{"compound": "OH⁻-mediated Si–N bond breaking in the Si(OH)3-NH2 cluster model of silicon nitride in water", "system": "extra explicit waters: 6, etchant: 1 M, mechanism: associative", "method": "PBE0-D3(BJ)/SMD//B3LYP-D4", "remark": "this method missed its lab check", "G(reactant complex) − G(separated reactants) at 25 °C [kJ mol⁻¹]": -21.1, "ΔG‡(TS1) relative to separated reactants (Si–O formation + 2 H transfers, 25 °C) [kJ mol⁻¹]": 32.2, "free energy of the adduct intermediate relative to the isolated reactants at 25 °C [kJ mol⁻¹]": -8.8, "Gibbs free energy of TS2 (Si–N bond cleavage) relative to the separated reactants at 25 °C [kJ mol⁻¹]": -3.0, "Gibbs free energy of the product complex relative to the separated reactants at 25 °C [kJ mol⁻¹]": -64.0}
{"compound": "Si–O bond scission in aqueous Si(OSiH3)3-OH, a molecular model of SiO2, by H2O with the aid of H2SO4", "system": "extra explicit H2O: 3, etchant: 1 mol/L, preassociated, mechanism: associative", "method": "ωB97M-V/C-PCM//B3LYP-D4", "remark": "this method missed its lab check", "G(reactant complex) − G(separated reactants) at 25 °C [kJ mol⁻¹]": 18.3, "first transition-state free energy with respect to infinitely separated reactants (silicon–oxygen bond formation and hydrogen transfer, 25 °C) [kJ mol⁻¹]": 66.6, "free energy of the adduct intermediate relative to the isolated reactants at 25 °C [kJ mol⁻¹]": 62.5, "Gibbs free energy of TS2 (Si–O bond cleavage with H transfer) relative to the separated reactants at 25 °C [kJ mol⁻¹]": 69.4, "Gibbs free energy of the product complex relative to the separated reactants at 25 °C [kJ mol⁻¹]": 21.7}
{"compound": "B-O bond cleavage in B(OH)2-OSi(OH)3 (a borosilicate glass cluster model) by F⁻ in aqueous solution", "system": "no further explicit waters, etchant at 1 mol/L, associative path", "method": "ωB97M-V/C-PCM//B3LYP-D4", "remark": "this method missed its lab check; with so few waters the separated reactants lie too high, so the etchant seems too reactive", "G(reactant complex) − G(separated reactants) at 25 °C [kJ mol⁻¹]": -61.4, "free energy of the B–F bond-forming transition state TS1 relative to the isolated reactants at 25 °C [kJ mol⁻¹]": -23.7, "free energy of the adduct intermediate relative to the isolated reactants at 25 °C [kJ mol⁻¹]": -63.9, "Gibbs free energy of TS2 (B–O bond cleavage) relative to the separated reactants at 25 °C [kJ mol⁻¹]": 28.0, "Gibbs free energy of the product complex relative to the separated reactants at 25 °C [kJ mol⁻¹]": -24.7}
{"compound": "splitting of the Ta–N bond of TaO(OH)2-NHTaO(OH)2 (a molecular model of the oxidised surface of tantalum nitride) on reaction with HCl in water", "system": "3 additional explicit water molecules, 1 M preassociated etchant, incoming ligand binds to the metal first", "method": "r2SCAN-D4/SMD//B3LYP-D4", "remark": "this method missed its lab check; includes the metal's uptake of water; the metal may hold too few waters; forms with a further bridge, which can be much lower, were left out", "G(reactant complex) − G(separated reactants) at 25 °C [kJ mol⁻¹]": -115.1, "free energy of the Ta–Cl bond-forming transition state TS1 relative to the isolated reactants at 25 °C [kJ mol⁻¹]": -99.3, "relative Gibbs energy ΔG of the intermediate (bond uncleaved, incoming non-water group bound to the metal, 25 °C, separated reactants as zero) [kJ mol⁻¹]": -126.6, "Gibbs free energy of TS2 (Ta–N bond cleavage with H transfer) relative to the separated reactants at 25 °C [kJ mol⁻¹]": -79.2, "Gibbs free energy of the product complex relative to the separated reactants at 25 °C [kJ mol⁻¹]": -179.3}
{"compound": "the aqueous cleavage of the Si-O bond of SiF3-OSi(OH)3 (a cluster model of SiO2) by OH⁻", "system": "2 further explicit waters, etchant at 1 mol/L, associative path", "method": "LC-ωPBE-D3(BJ)/SMD//B3LYP-D4", "remark": "this method missed its lab check", "G(reactant complex) − G(separated reactants) at 25 °C [kJ mol⁻¹]": -29.8, "first transition-state free energy with respect to infinitely separated reactants (silicon–oxygen bond formation and hydrogen transfer, 25 °C) [kJ mol⁻¹]": -16.5, "Gibbs free energy of the first intermediate (adduct) relative to the separated reactants at 25 °C [kJ mol⁻¹]": -96.3, "Gibbs free energy change from the separated reactants to the second intermediate, an adduct, at 25 °C [kJ mol⁻¹]": -59.8, "Gibbs energy ΔG at 25 °C of the third TS referenced to the separated reactants (Si–O bond rupture accompanied by 2 hydrogen transfers) [kJ mol⁻¹]": -26.7, "Gibbs free energy of the product complex relative to the separated reactants at 25 °C [kJ mol⁻¹]": -89.9}
{"compound": "the aqueous cleavage of the Si-N bond of Si(OH)3-NHSiH3 (a cluster model of silicon nitride) by HF2⁻", "system": "1 further explicit water, etchant at 1 mol/L, associative path", "method": "r2SCAN-D4/SMD//B3LYP-D4", "remark": "this method missed its lab check; with so few waters the separated reactants lie too high, so the etchant seems too reactive", "G(reactant complex) − G(separated reactants) at 25 °C [kJ mol⁻¹]": -1.6, "free energy of the Si–F bond-forming transition state TS1 relative to the isolated reactants at 25 °C [kJ mol⁻¹]": 35.5, "Gibbs free energy of the first intermediate (adduct) relative to the separated reactants at 25 °C [kJ mol⁻¹]": 14.6, "Gibbs energy ΔG at 25 °C of transition state 2 (2 hydrogen transfers) referenced to infinitely separated reactants [kJ mol⁻¹]": 44.9, "Gibbs free energy change from the separated reactants to the second intermediate, an adduct, at 25 °C [kJ mol⁻¹]": 2.6, "G(TS3, Si-N breaking) − ΣG(isolated reactants) at 25 °C [kJ mol⁻¹]": 5.6}
{"compound": "aqueous Ge(OH)3-OGe(OH)3 + H3PO4 reaction (Ge–O cleavage, GeO2 cluster model)", "system": "extra explicit waters: 6, etchant: 1 M, mechanism: associative", "method": "PBE0-D3(BJ)/SMD//B3LYP-D4", "remark": "this method missed its lab check", "G(reactant complex) − G(separated reactants) at 25 °C [kJ mol⁻¹]": 6.7, "free energy of the Ge–O bond-forming transition state TS1 relative to the isolated reactants at 25 °C [kJ mol⁻¹]": 37.3, "Gibbs free energy of the first intermediate (adduct) relative to the separated reactants at 25 °C [kJ mol⁻¹]": 28.9, "Gibbs free energy change from the separated reactants to the second intermediate, an adduct, at 25 °C [kJ mol⁻¹]": 26.4, "Gibbs free energy of the product complex relative to the separated reactants at 25 °C [kJ mol⁻¹]": 0.2}
{"compound": "Si-Si bond-cleavage reaction of Si(OH)3-SiH2PH2 with OH⁻ in aqueous medium (P-doped Si cluster model)", "system": "extra explicit waters: 3, etchant: 1 M, mechanism: associative", "method": "ωB97M-V/SMD//B3LYP-D4", "remark": "this method missed its lab check", "G(reactant complex) − G(separated reactants) at 25 °C [kJ mol⁻¹]": -17.3, "first transition-state free energy with respect to infinitely separated reactants (silicon–oxygen bond formation and hydrogen transfer, 25 °C) [kJ mol⁻¹]": 34.9, "Gibbs free energy of the first intermediate (adduct) relative to the separated reactants at 25 °C [kJ mol⁻¹]": 12.0, "relative Gibbs energy ΔG of INT2 (bond cleaved, incoming group bound to the central atom, 25 °C, separated reactants as zero) [kJ mol⁻¹]": -27.8, "Gibbs free energy of TS3 (H transfer) relative to the separated reactants at 25 °C [kJ mol⁻¹]": -16.3, "Gibbs free energy of the product complex relative to the separated reactants at 25 °C [kJ mol⁻¹]": -119.7}